DFT results

Pt2In3 (P-3m1), Ir substituting for Pt, 1 in 12 by r2SCAN meta-GGA => ΔE_sub 0.7 eV